Simulation summary

- formation of 2 NH2* from N2H4* on Ru(0001) at a precoverage of 2.9 PF3 nm⁻², surface cell area 1.02 nm²: optB88-vdW//rev-vdW-DF2 (remark: the same calculation in rev-vdW-DF2 missed its lab check on clean surfaces' barriers; any barrier to entering the layer is left out) energy of the transition state relative to the gas-phase reactant -1.62 eV
- elementary step HCOOH* → HCOO* + H* on N(CH3)2-covered Mo(110) with 4.5 preadsorbed N(CH3)2 per nm², surface cell area 1.12 nm²: r2SCAN+rVV10//rev-vdW-DF2 (remark: the same calculation in rev-vdW-DF2 missed its lab check on clean surfaces' barriers; the barrier may be too high, as the path starts above the reactants' lowest state; the layer rearranges into a higher form than its reference, and a lower one may exist; any barrier to entering the layer is left out) energy of the transition state relative to the gas-phase reactant -0.68 eV